1. Zn on Si's site near the interface of amorphous SiO2 on amorphous InGaZnO4, 2.3 Å into the amorphous SiO2 from interface 1, at a site bonded to 4 O: HSE06 hybrid DFT (remark: one site in one model; this method missed its lab check) isotropic O-17 hyperfine coupling of the atom with the most spin (charge state -1) -44.8 MHz
2. Ga vacancy with added 2 H near the interface of amorphous Al2O3 on amorphous InGaZnO4, depth in a-InGaZnO4 = 2.2 Å, relative to interface 1: HSE06 hybrid DFT (remark: one site in one model; this method missed its lab check) isotropic O-17 hyperfine coupling of the atom with the most spin (charge state +2) -50.8 MHz